Computed values

crystal, symmetry, case, functional, remark, result
Pd1 Ru1, P4/mmm, -, PET-OMat-S (machine-learned potential), -, elastic constant C44 156.2 GPa; Poisson's ratio (Hill average) 0.279; longitudinal speed of sound in a polycrystal 5.616 km/s; transverse speed of sound in a polycrystal 3.108 km/s; elastic Debye temperature 423.4 K
Cd1 Pb1 S2, P4/mmm, -, rVV10, -, volume 24.5 Å³ per atom
ordered Ba₀.₅Sr₀.₅F₂, P4/mmm, -, LDA, without LO-TO splitting, highest zone-center phonon 358 cm⁻¹
K1 Nb1 O3, Amm2, (100) in-plane biaxial strain of -1%, PBEsol, -, "energy relative to the unstrained cell 2.325 meV/atom; mean in-plane stress, positive in tension -2.737 GPa"